With PBE0-D3(BJ)//ωB97X-D3(BJ), we obtain for the gas-phase ion-pair formation e⁻ + InH(OMe)2 → InH(OMe)⁻ + OCH3⁺ (rearranged) + e⁻ (remark: not checked against measurements) a thermodynamic threshold energy at 0 K of 8.49 eV. With PBEsol on r2SCAN geometries, we obtain for Mg substituting for Al at an IDB*-type inversion domain boundary on (10$\bar{1}$0) in aluminium nitride (AlN) in P6$_{3}$mc (charge -1) (remark: not checked against measurements) a segregation energy at the site closest to the fault plane (negative = bound) of -0.081 eV. With r²SCAN, we obtain for an O atom (bonded to 1 Ga and 2 Zn; 3.29 Å from the defect) at an O vacancy holding two H (charge 0; as two H on metals; the missing O was bonded to 1 Ga and 2 Zn; nearest metals Zn at 1.7 Å, Ga at 2.2 Å, Zn at 2.6 Å, Zn at 3.3 Å and Ga at 3.7 Å) in amorphous InGaZnO4 of low density (5.53 g/cm³) (remark: such values missed their lab check; a learned potential made the glass; includes a lasting rearrangement of the glass) an electric quadrupole coupling constant C_Q of the O-17 nucleus of 5.80 MHz and a η$_{Q}$ of 0.40. With r²SCAN, we obtain for slip by [001] on (110) in RuAl in Pm-3m (under 2% tensile biaxial strain in the plane) (remark: not checked against measurements; this method probably overstates the magnetism) an unstable stacking fault energy γ$_{usf}$ with relaxation only normal to the slip plane of 1192 mJ/m², a normalised shear displacement at the peak of the γ-line, out-of-plane relaxation only of 0.47 and a peak restoring shear stress from the GSFE curve, normal-only relaxation of 16.84 GPa. With PBE0-D3(BJ), we obtain for gaseous AlH2(EtCp) a dipole moment (magnitude) of 1.92 D, a HOMO level of -6.31 eV, a calculated HOMO-LUMO gap (E$_{LUMO}$ − E$_{HOMO}$) of 6.07 eV, a zero-point energy of 403.8 kJ/mol and a molar entropy in the standard state at 298 K of 388 J/(mol K). With HSE06 on r2SCAN geometries, we obtain for F-substituted beta-Ga$_{2}$O$_{3}$ (C2/m, O-site fraction 1.67%, dopant concentration 9.5×10²⁰ cm⁻³) (periodic array of neutral dopants, site beside 3 Ga (1 of them tetrahedral), at the undoped r2SCAN lattice, site symmetry m, no spin-orbit coupling) (remark: this method missed its lab check; another form is close in energy, and other methods may prefer it) a Fermi level with the valence band maximum set to zero of 5.057 eV, an absorption-edge blueshift of 0.921 eV, an electron Drude effective mass of 0.406 m_e and an unscreened plasma frequency of 1.80 eV. With ωB97M-V without VV10//ωB97X-D3(BJ), we obtain for gaseous Nb(NMe2)2 (name: bis(dimethylamido)niobium) (remark: not checked against measurements) a mean static electronic polarisability of 20.1 Å3. With transition-state theory on ωB97M-V//r2SCAN+rVV10, we obtain for (tert-butyl)phosphine adsorbed on methylated amorphous SiO$_{2}$ with 2.8 × 10¹⁴ Si-CH$_{3}$/cm² and 1.4 × 10¹⁴ OH/cm² (SiOCH model) (1.45 nm² cell, gas at 10 Pa) (remark: not checked against measurements; one patch of a glass that a learned potential made; the slab may have a lower form) a log10 of the fractional coverage of physisorbed or chemisorbed intact molecules in equilibrium with the gas at 250 °C, not counting reactions of -6.9. Calculations on CH$_{3}$CC on the Si-terminated (111) surface of CoSi$_{2}$ with rev-vdW-DF2 (remark: this method missed its lab check) yield a reaction energy of formation from gaseous CH$_{4}$ and gaseous H$_{2}$ of 3.64 eV. Calculations on thermal ALD of Al3Ti on Al-terminated Al3Ti(110) from Ti(CH3)2Cp2, then AlI3, then H2 (doses: 10 Pa for 2 s then 100 Pa for 10 s then 100 Pa for 10 s, with 5 s purges) with a mean-field microkinetic model on optB88-vdW//rev-vdW-DF2 (worse than guessing on published processes) (remark: this model missed its lab check; the model has no sink for the precursor's carbon, so any that stays limits growth; etching, with solid TiC favoured; that may be false, as this functional puts deposition too far uphill; the amount may depend on the film's assumed reach) yield a net growth per cycle (GPC) of Al at 300 °C of -7.7 atoms/nm² and a net growth per cycle (GPC) of Ti at 300 °C of -2.6 atoms/nm². Calculations on NH2NH adsorbed on Ru(0001) precovered with 0.6 cymene per nm² (1.59 nm² cell, cymene: p-cymene) with rev-vdW-DF2 (remark: this method missed its lab check on clean surfaces) yield a reaction energy of formation from gaseous NH$_{3}$ and gaseous H$_{2}$ of 0.21 eV. Calculations on the reaction CHC* → CH* + C* on W(110) with RPBE//rev-vdW-DF2 yield a barrier height from the adsorbed reactant to the transition state of 1.33 eV.